r2SCAN with HSE06 band edges predicts that interstitial Li in monoclinic ZrO2 (P21/c) (in the growth that favours it most) has an E_form (EF at midgap) of -0.69 eV.